Computed values

Task: estimate the r²SCAN result for SrLa2ZnO5 (C2/m, no. 12).
Answer: average volume per atom 15 Å^3/atom